Simulation summary

According to PBE, Zn2Hg2S2TeSe [Pm] has a shortest center-to-vertex distance in the S coordination polyhedron of 2.345 Å and a maximum distance from S to its first-shell neighbors of 2.618 Å.

According to PBEsol, Cd3 S2 Te1 [C2/m, no. 12] has a shortest center-to-vertex distance in the S coordination polyhedron of 2.630 Å and a maximum distance from S to its first-shell neighbors of 2.919 Å.

At the PBE level, Pb4SSeTe2 [Pmm2] (+1.6% biaxial strain in the (001) plane) (remark: doubtful) shows a shortest center-to-vertex distance in the S coordination polyhedron of 2.986 Å.

According to PBE+D3(BJ), Mo1 S2 Se2 W1 [Pm, no. 6] has a shortest center-to-vertex distance in the S coordination polyhedron of 2.402 Å and a maximum distance from S to its first-shell neighbors of 2.408 Å.